DFT results

| Crystal | Case | Method | Remark | Smallest-magnitude principal component of A(⁸⁹Y) [MHz] | Intermediate-magnitude principal component of A(⁸⁹Y) [MHz] | Largest-magnitude principal value of the ⁸⁹Y hyperfine tensor [MHz] |
|---|---|---|---|---|---|---|
| cubic O₃Y₂ | Y monovacancy adjacent to a substitutional N impurity at the O site (V_Y–N_O), charge -1, spin 1/2, on the Y site with 6 O at a mean 2.28 Å, about C1 symmetry, nucleus: Y with 5 O at 2.25 to 2.30 Å and 1 N at 2.41 Å, 2.41 Å from the atom with the most spin | HSE06 | this charge is never the stable one; the isotropic part lacks core polarization | 3.87 | 5.76 | 6.32 |